| compound | case | functional | remark | result |
|---|---|---|---|---|
| reaction Ru(Cp)* → Ru* + (Cp)* on Ru(10-15) | - | harmonic transition-state theory on RPBE//rev-vdW-DF2 | an adsorbate's ring lies on the surface, and has nearly left its metal | log10 of the forward rate coefficient in s⁻¹ at 200 °C -0.2; log10 of the forward rate coefficient in s⁻¹ at 300 °C 2.2; log10 of the forward rate coefficient in s⁻¹ at 400 °C 3.8 |
| interstitial Ru solute atom in hydrogenated amorphous silicon carbonitride SiCN:H (21% H) | in the -1 charge state, mean over the most stable site of each cell | r²SCAN | the glass is a bond-switching model; the guest binds to a flaw of the glass in some cells | Bader charge of Ru -0.12 e |
| aqueous HF2⁻ etching of the Si–Si bond in SiH2(NH2)-SiH3, a cluster model of Si-rich nitride | explicit solvation by 3 further H2O, 1 mol dm⁻³ etchant, by an associative mechanism | ωB97M-V/C-PCM//B3LYP-D4 | this method missed its lab check; the change with temperature is unreliable | decadic logarithm of the Eyring–Polanyi rate per bond in s⁻¹ at 80 °C with etchant at 1 mol dm⁻³ 3.3 |
| non-crystalline Ga-Zn oxide of metal composition Ga:Zn = 2:1 | O atom (bonded to 2 Ga and 2 Zn; 3.93 Å from the defect) at interstitial H (charge +1; as a hydroxyl; nearest metals Zn at 2.4 Å, Zn at 2.5 Å, Ga at 2.6 Å, Zn at 2.7 Å and Ga at 3.0 Å) | HSE06 on r2SCAN geometries | such values missed their lab check; a learned potential made the glass; includes a lasting rearrangement of the glass | electric quadrupole coupling constant C_Q of the O-17 nucleus -2.77 MHz |